Simulation summary

With LDA, we obtain for iron(001) (space group Fm-3m, No. 225) (film thickness 10.2 Å) (remark: doubtful) a calculated bandgap of 0.00 eV. When bulk Fe (phase not stated) is measured, the band gap is 0 eV (a metal, no gap). With HISS+SOC, we obtain for SrMgPdAg(11-20) (space group R3m, No. 160) (film thickness 4.6 Å) a calculated bandgap of 0.00 eV. Calculations on a (100)-cut slab of SrAuP (~8 Å thick, indexed on the ordered crystal's axes, outermost Au replaced by Ag) with HSE12+SOC (remark: doubtful: so small a gap may close between the k-points) yield a calculated bandgap of 0.08 eV. Calculations on MgHgZn2Te2Se2 (space group P1, No. 1) with DD-RSH-CAM yield a calculated bandgap of 1.97 eV. Calculations on ytterbium(II) bromide(010) (space group Pbcn, No. 60) (film thickness 8.1 Å) with HSE12s yield a calculated bandgap of 4.03 eV. With optB86b-vdW, we obtain for BaMgGa4 (space group P6/mmm, No. 191) a calculated bandgap of 0.00 eV. Calculations on K2PdZn2Cl8 (space group C2/m) with r²SCAN yield a calculated bandgap of 2.02 eV. With HSE06+D3(BJ), we obtain for Li2UBr6 (space group P-31c) (remark: not the ground state; doubtful: the run may have ended in a false, metastable or unconverged electronic or spin state) a calculated bandgap of 0.00 eV. With rev-vdW-DF2, we obtain for BaAl2Sn2(100) (space group P4/nmm, No. 129) (film thickness 7.6 Å) a calculated bandgap of 0.00 eV. With HSE06, we obtain for Ag4Zn3(100) (space group I4/mmm, No. 139) (film thickness 6.1 Å) a calculated bandgap of 0.00 eV. With HSE06, we obtain for Sr2SnO2S2 (space group C2/m, No. 12) a calculated bandgap of 3.50 eV. Calculations on the (100) surface of HfPt2Si2 (space group I4/mmm) (7.9 Å film) with vdW-DF-C09 yield a calculated bandgap of 0.00 eV. With HSEsol, we obtain for MgCdHg3S5 (space group R3m, No. 160) a calculated bandgap of 0.99 eV. With vdW-DF2, we obtain for Rh2Pt3(001) (space group I4/mmm, No. 139) (film thickness 9.7 Å) a calculated bandgap of 0.00 eV. Calculations on Ag3InTiSe4 (space group P-43m) with M06-SX yield a calculated bandgap of 2.34 eV. Calculations on SrCa4S5(100) (space group C2/m, No. 12) (film thickness 11.6 Å) with mTASK yield a calculated bandgap of 3.53 eV. Calculations on Co3RuNi2Ga6 (space group I4mm, No. 107) with TM yield a calculated bandgap of 0.00 eV. Calculations on CdSiN2(010) (space group Pna21, No. 33) (film thickness 6.7 Å) with HISS yield a calculated bandgap of 3.25 eV. Calculations on Rb2PdBr4Cl2(101) (space group I4/mmm, No. 139) (film thickness 5.9 Å) with sX-LDA yield a calculated bandgap of 1.58 eV. Calculations on YSc2N(11-20) (space group R-3m, No. 166) (film thickness 4.9 Å) with HSE06 yield a calculated bandgap of 0.00 eV. Calculations on Bi3SbGe2O10 (space group P1) with GW (G₀W₀@r²SCAN) yield a calculated bandgap of 3.75 eV. With HISS, we obtain for a (100)-cut slab of KGeF3 (~14 Å thick, indexed on the ordered crystal's axes, outermost K replaced by Cs) a calculated bandgap of 4.88 eV. Calculations on CuIn2AsTe2(100) (space group I-4m2, No. 119) (film thickness 6.5 Å) with HSE12 yield a calculated bandgap of 0.00 eV. With LDA, we obtain for YScPd2 (space group P4/mmm) a calculated bandgap of 0.00 eV. Calculations on distrontium cerate(100) (space group Pbam, No. 55) (film thickness 15.2 Å) with PBEsol yield a calculated bandgap of 2.04 eV. With PBEsol, we obtain for plutonium ditelluride(101) (space group P4/nmm, No. 129) (film thickness 7.8 Å) a calculated bandgap of 0.00 eV. Calculations on FeRhSe2 (space group P-4m2, No. 115) with HSE06+D3(BJ) yield a calculated bandgap of 0.00 eV. With HSE06+D3(BJ), we obtain for SbSe (space group Cm, No. 8) a calculated bandgap of 0.00 eV. Calculations on MgCd5Te6 (space group Cm) with vdW-DF2 yield a calculated bandgap of 0.71 eV. Calculations on a (0001)-cut slab of titanium digermanide (ca. 11 Å thick, outermost titanium exchanged for hafnium) with PBEsol yield a calculated bandgap of 0.00 eV. With BLYP, we obtain for a (110) film of Mg2Sc2MnS6 (about 10 Å thick (on the ordered crystal's own axes), with Te for the outermost S) a calculated bandgap of 0.59 eV. Calculations on Fe5Ir4 (space group I4/mmm, No. 139) with r²SCAN+rVV10 (remark: not the ground state) yield a calculated bandgap of 0.00 eV.